DFT results

HoAgSn intermetallic (P63mc, no. 186)
functional: r²SCAN
compression modulus: 80 GPa

Ti2TaPd9 intermetallic (P4/mmm, no. 123)
functional: r²SCAN
mean Bader charge on titanium atoms: 1.53 e
mean Bader charge on tantalum atoms: 1.60 e
mean Bader charge on palladium atoms: -0.52 e

palladium silicide (PdSi2) (Cmce, no. 64)
functional: r²SCAN
ε″ (interband, 0.5 eV): 51
ε″ (interband, 0.75 eV): 35
ε″ (interband, 1 eV): 24
ε″ (interband, 1.25 eV): 20
ε″ (interband, 1.5 eV): 18
ε″ (interband, 2 eV): 19

Cu5P (Cmmm)
functional: r²SCAN
formation energy: 0.00 eV/atom

LaTeI (Pmmn, no. 59)
functional: r2SCAN+rVV10
m_h* (∥ b): 0.21 m_e
hole eff. mass (a direction): 1.4 m_e
m_h* (∥ c): 6.1 m_e

BaPtGa3 intermetallic (Cmcm, no. 63)
functional: r²SCAN
hyperbolic window width: 0.00 eV
average interband contribution to Im(ε) in the 800–2500 nm range: 43

cesium lithium manganese oxide (Cs2LiMnO4) (Cmc21, no. 36)
functional: r2SCAN+U
average manganese spin moment with its induced spin polarisation included: 2 Bohr magnetons

C2H5KN3O4PS (P-1)
functional: r2SCAN+rVV10
E(VB) − E(VB−1): 0.00 eV